vanadium(IV) oxide (space group P2₁/c) by DFT (PBE) => average distance from the V site to its 7 nearest neighbors 1.999 Å